Simulation summary

A two-dimensional (2D) nanosheet of 4H-NbSe₂ (number of layers: 5) was studied in DFT-r2SCAN, where its N(E) within ~0.2 eV of EF equals 0.840 states/eV per atom.

Sc₂InN₃ (space group I4/mmm) was studied in DFT-HSE06, where its calculated minimum direct band gap equals 1.591 eV.

Within DFT-PBEsol, a film with its surfaces parallel to the (100) planes of HfO₂ (around 12 angstroms thick, outermost oxygen swapped out for sulfur) is found to have a VBM depth below vacuum of 6.49 eV.

CdHgIr₂O₆ (space group Amm2) was studied in DFT-PBE, where its formation energy equals -0.60 eV atom⁻¹.

Within DFT (LDA), a two-dimensional (2D) nanosheet of ZrTe₂ (space group P3̄m1) (1 monolayer) is found to have a N(E) within ~0.2 eV of EF of 0.342 states/eV per atom.

In experiments on HfCl4 (P2/c), the formation enthalpy is -237 kcal/mol, or -2.06 eV/atom (298 K). Within rev-vdW-DF2, HfCl₄ (space group P2/c) (remark: doubtful: it includes the strain energy of another functional's geometry) is found to have a formation energy of -2.00 eV atom⁻¹.

Within DFT-PBEsol, a magnesium-on-lutetium substitution in LaY₂LuO₆ (space group P3m1) (1 out of 4) is found to have a total spin moment per cell of 0.997 μ_B and a maximum local spin moment of 0.159 μ_B.

Within DFT-PBE, the neutral oxygen interstitial in HfZrH₄ (space group Imma) (24 atoms per supercell) is found to have a N(E) within ~0.4 eV of EF of 0.249 states/eV per atom.

YScIn₂N₄ (space group R3m) was studied in DFT (LDA), where its calculated largest energy gap near the Fermi level equals 0.968 eV and its calculated HOMO-LUMO energy gap ΔEHL equals 0.968 eV.

Experiment gives AlN (P63mc) an electron affinity of 1.9 eV. Within PBE0@PBE, the (112̄0) surface of wurtzite AlN (space group P6₃mc) (slab thickness = 6.3 Å) is found to have an electron affinity of 2.42 eV.

Within DFT-PBE, InAl4Sb5 (space group R3m) is found to have a C13 of 24.12 GPa, a C33 of 92.52 GPa, a C44 of 23.37 GPa, a Hill-averaged Poisson ratio of 0.259, an empirical-model Hv of 4.069 GPa and an aggregate compressional wave velocity VP of 4.338 km s⁻¹.

A neutral Ga vacancy (site 1 of 2) in In2Ga2AlP5 (space group Cm) (30-atom cell) was studied in DFT-PBEsol, where its calculated largest energy gap near the Fermi level equals 0.472 eV and its calculated HOMO-LUMO energy gap ΔEHL equals 0.000 eV.

The (110) surface of RbBr (space group Pm3̄m) (slab thickness = 5.6 Å) was studied in DFT (LDA), where its mean nearest-neighbour (NN) spacing equals 3.379 Å, its distance between the top and bottom atomic planes of the slab equals 2.815 Å and its shortest interatomic distance equals 3.379 Å.

Within RPBE, the (001) surface of rock-salt CaSe (space group Fm-3m) (8.9 Å film) (remark: doubtful: it includes the strain energy of another functional's geometry) is found to have a surface energy per unit area of 0.32 J m-2.

Within DFT-PBEsol, Mg substituting for Hg in CdHg2Te3 (space group C2) (1 in 8) (remark: doubtful: it includes the strain energy of another functional's geometry) is found to have a ΔE_sub of -1.34 eV.

Within WC, the (010) surface of YScO₃ (space group P2₁/m) (slab thickness = 3.7 Å) is found to have a VBM depth below vacuum of 4.99 eV.